Simulation summary

## Si$_3$CO$_8$ (No. 12)
GGA-PBE results
shortest Si–X distance (X in the first shell): 1.674 angstrom
longest center-to-vertex distance in the Si coordination polyhedron: 1.948 angstrom

## Ni$_3$PdSi$_4$ (No. 6)
GGA-PBEsol results
shortest Si–X distance (X in the first shell): 2.235 angstrom
longest center-to-vertex distance in the Si coordination polyhedron: 2.754 angstrom

## Si2GeSn (Cm)
GGA-PBEsol results
shortest Si–X distance (X in the first shell): 2.334 angstrom
longest center-to-vertex distance in the Si coordination polyhedron: 2.595 angstrom

## W$_3$TaGeSi$_7$ (No. 8)
r2SCAN meta-GGA results
shortest Si–X distance (X in the first shell): 2.602 angstrom
longest center-to-vertex distance in the Si coordination polyhedron: 2.694 angstrom

## SnGe$_7$Si$_4$ (No. 8)
GGA-PBE results
shortest Si–X distance (X in the first shell): 2.371 angstrom
longest center-to-vertex distance in the Si coordination polyhedron: 2.556 angstrom

## GeSi$_2$N$_4$ (No. 6)
DFT-LDA results
shortest Si–X distance (X in the first shell): 1.716 angstrom
longest center-to-vertex distance in the Si coordination polyhedron: 1.755 angstrom

## ThCr2Si2-type Ir$_2$YSi$_2$, at 3 GPa
DFT-LDA results
remark: doubtful
shortest Si–X distance (X in the first shell): 2.360 angstrom
longest center-to-vertex distance in the Si coordination polyhedron: 2.365 angstrom

## Sn4Si4C5Ge3 (Pm)
r2SCAN meta-GGA results
shortest Si–X distance (X in the first shell): 1.895 angstrom
longest center-to-vertex distance in the Si coordination polyhedron: 2.046 angstrom

## ordered Sn$_{0.5}$Si$_{0.5}$Se$_2$ (No. 5)
GGA-PBEsol results
shortest Si–X distance (X in the first shell): 2.267 angstrom
longest center-to-vertex distance in the Si coordination polyhedron: 2.302 angstrom

## NiCoPt$_6$Si$_8$ (No. 8)
GGA-PBEsol results
shortest Si–X distance (X in the first shell): 2.300 angstrom
longest center-to-vertex distance in the Si coordination polyhedron: 2.919 angstrom

## SnSi4Ge5 (Cm)
r2SCAN meta-GGA results
shortest Si–X distance (X in the first shell): 2.384 angstrom
longest center-to-vertex distance in the Si coordination polyhedron: 2.425 angstrom

## Ni$_7$PdGe$_4$Si$_4$ (No. 6)
r2SCAN meta-GGA results
shortest Si–X distance (X in the first shell): 2.245 angstrom
longest center-to-vertex distance in the Si coordination polyhedron: 2.834 angstrom

## Ni$_2$PdIrSi$_2$Ge$_2$ (No. 6)
GGA-PBEsol results
shortest Si–X distance (X in the first shell): 2.288 angstrom
longest center-to-vertex distance in the Si coordination polyhedron: 2.746 angstrom

## La2Si2O7 (P21/m)
r2SCAN meta-GGA results
shortest Si–X distance (X in the first shell): 1.606 angstrom
longest center-to-vertex distance in the Si coordination polyhedron: 1.678 angstrom

## ordered Ge$_{0.75}$Si$_{0.25}$O$_2$ (No. 3)
GGA-PBEsol results
shortest Si–X distance (X in the first shell): 1.781 angstrom
longest center-to-vertex distance in the Si coordination polyhedron: 1.845 angstrom

## SnSi$_2$ (No. 8)
GGA-PBEsol results
shortest Si–X distance (X in the first shell): 2.330 angstrom
longest center-to-vertex distance in the Si coordination polyhedron: 2.594 angstrom

## NiTi$_2$HfSi$_4$ (No. 6)
GGA-PBEsol results
shortest Si–X distance (X in the first shell): 2.271 angstrom
longest center-to-vertex distance in the Si coordination polyhedron: 2.799 angstrom

## Si$_4$GeC$_3$ (No. 8)
GGA-PBE results
shortest Si–X distance (X in the first shell): 1.902 angstrom
longest center-to-vertex distance in the Si coordination polyhedron: 2.119 angstrom

## Ti2PdNiSi4 (Pm)
GGA-PBEsol results
shortest Si–X distance (X in the first shell): 2.358 angstrom
longest center-to-vertex distance in the Si coordination polyhedron: 2.906 angstrom

## SnSi5C2Ge4 (Pm)
GGA-PBEsol results
shortest Si–X distance (X in the first shell): 1.860 angstrom
longest center-to-vertex distance in the Si coordination polyhedron: 2.502 angstrom

## HfTaTiVSi8 (Cm)
GGA-PBEsol results
shortest Si–X distance (X in the first shell): 2.347 angstrom
longest center-to-vertex distance in the Si coordination polyhedron: 2.850 angstrom

## ordered Ta$_{0.5}$Nb$_{0.5}$Si$_2$ (No. 3)
r2SCAN meta-GGA results
shortest Si–X distance (X in the first shell): 2.549 angstrom
longest center-to-vertex distance in the Si coordination polyhedron: 3.336 angstrom

## Ti$_3$NbC$_2$Si$_2$ (No. 25), +0.5% biaxial strain in the (010) plane
GGA-PBEsol results
remark: doubtful
shortest Si–X distance (X in the first shell): 2.625 angstrom

## NiPd$_2$PtSi$_4$ (No. 6)
GGA-PBEsol results
shortest Si–X distance (X in the first shell): 2.342 angstrom
longest center-to-vertex distance in the Si coordination polyhedron: 2.789 angstrom